First-principles data

Calculations on randomly placed interstitial F atoms in ScAl3 (space group No. 221) (2.9 per 100 lattice sites) with PBEsol (remark: the interstitials may not be on their most stable site) yield a typical nearest-neighbour F–F separation of 6.14 Å, a typical separation of F from its nearest Sc neighbour of 2.36 Å, a typical separation of F from its nearest Al neighbour of 1.85 Å, a typical nearest-neighbour Sc–Sc separation of 4.06 Å, a typical separation of Sc from its nearest Al neighbour of 2.84 Å and a typical nearest-neighbour Al–Al separation of 2.83 Å.